Calculated properties

Formula  Symmetry  Method  Result
KCdSbTe3  P21/m  r²SCAN+rVV10  Cd–Te nearest-neighbor distance 2.82 Å; Sb–Te nearest-neighbor distance 2.85 Å; K–Te nearest-neighbor distance 3.55 Å
CrF5  P21  r²SCAN+U+rVV10  splitting between the top valence band and the next same-spin band 0.00 eV